Calculated properties

Q: What does rev-vdW-DF2 give for Al(N(CH3)2)2Cp adsorbed on Al-terminated D023-ZrAl3(110)?
A: The longest C-C bond length in the adsorbate is 1.45 Å.

Q: What does rev-vdW-DF2 give for Ni(iPr-dad)2 adsorbed on Al/Ni-terminated NiAl(110) precovered with 8.5 H per nm² (1.64 nm² cell, iPr-dad: 1,4-diisopropyl-1,4-diazabutadiene)?
A: The longest C-C bond length in the adsorbate is 1.53 Å, the length of the Ni–N bond in the adsorbed state is 1.90 Å and the largest C-N bond length inside the adsorbate is 1.48 Å.